DFT results

C3H2AgN3O3 in P21/c; r2SCAN+rVV10; formation energy: -0.20 eV/atom
Cu2Ba6N in P2_1/c, #14; r2SCAN; formation energy: -0.14 eV/atom
C6H18SSi2 in C2/c, #15; r2SCAN+rVV10; formation energy: -0.27 eV/atom
Mn2Y3Sb3O14 in R-3m, #166; r2SCAN+U; formation energy: -2.62 eV/atom
W2Ti in Fmmm, #69; r2SCAN; formation energy: -0.01 eV/atom
Ti2Sb in Pnma; r2SCAN; formation energy: -0.52 eV/atom
CuRh2Mg in P4/mmm, #123; r2SCAN; formation energy: -0.17 eV/atom
NpBrCl2 in Cc, #9; r2SCAN+rVV10; formation energy: -2.21 eV/atom